First-principles data

We ran DFT-HSE06 on the vacancy–Ge complex (v_C–Ge_Si) in 4H-SiC (space group P6_3mc, No. 186) (4H polytype, charge -1, spin 1/2, on the hexagonal site of C and the hexagonal site of Si, about C1 symmetry, nucleus: Si with 3 C at 1.89 to 2.00 Å and 1 Si at 2.56 Å, 3.07 Å from the atom with the most spin) (remark: the isotropic part lacks core polarization) and found that its ²⁹Si A-tensor principal component of least magnitude is -36.8 MHz, its median-magnitude eigenvalue of A(²⁹Si) is -39.6 MHz and its ²⁹Si principal hyperfine coupling constant of largest magnitude is -52.6 MHz.

We ran DFT-HSE06 on the Si–Ge complex (Si_i–Ge_Si) in Si-I (charge -1, spin 1/2, about Cs symmetry, nucleus: Si with 3 Si at 2.29 to 2.47 Å and 1 Ge at 2.50 Å, part of the defect, 2.5 Å from the atom with the most spin) (remark: probably depends on the cell's size; sensitive to the k-mesh; the isotropic part lacks core polarization) and found that its ²⁹Si A-tensor principal component of least magnitude is 3.65 MHz, its median-magnitude eigenvalue of A(²⁹Si) is 4.39 MHz and its ²⁹Si principal hyperfine coupling constant of largest magnitude is -41.8 MHz.

We ran DFT-HSE06 on an oxygen divacancy (v_O–v_O) in sinoite (Si2N2O) (charge +1, spin 1/2, about Cs symmetry, nucleus: Si with 1 O at 1.63 Å and 3 N at 1.71 to 1.76 Å, 2.94 Å from the atom with the most spin, mean of 2 alike) (remark: this charge is never the stable one; the isotropic part lacks core polarization) and found that its ²⁹Si A-tensor principal component of least magnitude is -3.96 MHz, its median-magnitude eigenvalue of A(²⁹Si) is -4.31 MHz and its ²⁹Si principal hyperfine coupling constant of largest magnitude is -5.99 MHz.

When a Si vacancy defect (v_Si) in alpha-quartz SiO2 (charge -1, spin 1/2, about C1 symmetry, nucleus: Si with 4 O at 1.61 to 1.64 Å, 3.68 Å from the atom with the most spin) is calculated with DFT-HSE06 (remark: this charge is never the stable one; the isotropic part lacks core polarization), the ²⁹Si A-tensor principal component of least magnitude is 0.27 MHz, the median-magnitude eigenvalue of A(²⁹Si) is 0.71 MHz and the ²⁹Si principal hyperfine coupling constant of largest magnitude is 1.27 MHz.

We ran DFT-HSE06 on a Ge vacancy defect (v_Ge) in zinc-blende Si0.5Ge0.5 (an ordered alloy, charge -1, spin 1/2, about Cs symmetry, nucleus: Si with 4 Ge at 2.40 Å, 4.1 Å from the atom with the most spin, mean of 2 alike) (remark: a lower, rearranged state exists; the state is in doubt; the ground state is unsure; the isotropic part lacks core polarization) and found that its ²⁹Si A-tensor principal component of least magnitude is -9.02 MHz, its median-magnitude eigenvalue of A(²⁹Si) is -9.26 MHz and its ²⁹Si principal hyperfine coupling constant of largest magnitude is -17.1 MHz.

When Si on Hf's site next to a vacancy of O in monoclinic HfO2 (space group P21/c) (charge -1, spin 1/2, on the O site with 3 Hf at a mean 2.08 Å, about C1 symmetry, nucleus: Si with 2 O at 1.70 to 1.74 Å and 1 Hf at 2.75 Å, part of the defect and with the most spin) is calculated with DFT-HSE06 (remark: the isotropic part lacks core polarization), the ²⁹Si A-tensor principal component of least magnitude is -723 MHz, the median-magnitude eigenvalue of A(²⁹Si) is -733 MHz and the ²⁹Si principal hyperfine coupling constant of largest magnitude is -919 MHz.

When a N interstitial (N_i) in beta-Si3N4 (charge +2, spin 1/2, about Cs symmetry, nucleus: Si with 4 N at 1.67 to 1.94 Å, 2.68 Å from the atom with the most spin) is calculated with DFT-HSE06 (remark: the isotropic part lacks core polarization), the ²⁹Si A-tensor principal component of least magnitude is -30.0 MHz, the median-magnitude eigenvalue of A(²⁹Si) is -30.2 MHz and the ²⁹Si principal hyperfine coupling constant of largest magnitude is -51.9 MHz.